Calculated properties

a-HfO<sub>2</sub> surface, F surface density 6.7 nm⁻², etch step *HfF4 + HCl(g) → *HfF4-Cl + H (on 1 O) (HCl splitting its H-Cl bond), at a site where one Hf atom starts bonded to O at 1.96, O at 2.03, O at 2.03, F at 2.16, F at 2.18, F at 2.25, F at 2.43 Å, 1.19 nm² cell by r²SCAN+rVV10 (remark: one patch of a glass that a learned potential made; one site of one small amorphous model; the saddle covers only a later part of the step; the saddle may be that of another motion; the surface is metastable, as it has a lower form) -> q<sub>Bader</sub>(Hf, reacting atom) at the TS 2.78 e, q<sub>Bader</sub>(O, reacting atom) at the TS -1.35 e, q<sub>Bader</sub>(Cl, reacting atom) at the TS -0.69 e, q<sub>Bader</sub>(H, reacting atom) at the TS 0.62 e
hydroxylated α-cristobalite SiO<sub>2</sub>(101) with 4.9 single silanols per nm², reaction O-Hf(C5H5)(NMe2)2* + H → O-Hf(C5H5)(NMe2)* + HNMe2 (ligand's removal by a hydrogen atom; following O-H* + HfCp(NMe2)3 → O-Hf(C5H5)(NMe2)2* + HNMe2; the grafted Hf is bonded to one O of the surface), 1.63 nm² cell by r²SCAN+rVV10 -> Bader charge of reacting Hf (TS) 2.31 e, Bader charge of reacting N (TS) -1.10 e, Bader charge of reacting H (TS) -0.09 e